DFT results

[r2SCAN+rVV10] CsAgZrTe2S (P21/m), (010) surface: surface energy γ = 0.49 J m-2
[HSE06] Mg3HfTa6O20 (Cmmm): net magnetic moment μ = 0.00 Bohr magnetons per atom
[the study of a defect (r2SCAN, against HSE06's band edges)] monoclinic LaMoO5 (P21/c, no. 14), N-on-O substitution: defect formation enthalpy at mid-gap EF under the growth conditions most favourable to the defect = 4.01 eV
[r²SCAN] tetragonal LaRhC2 (P41, no. 76): modulus of elasticity in shear = 57.4 GPa, elastic modulus = 153 GPa
[r²SCAN] La2TaVO6 (P21/c), (010) surface: surface energy γ = 0.92 J m-2
[r²SCAN] (112)-oriented orthorhombic ZrAs surface (Cmcm, no. 63): vacuum work function = 3.81 eV
[r²SCAN] (210)-oriented cubic PbSi3C4 surface (P-43m, no. 215) (remark: may be polar): surface energy γ = 1.91 J m-2
[r²SCAN] orthorhombic Ba3SnS5 (Pnma, no. 62): K0 = 38 GPa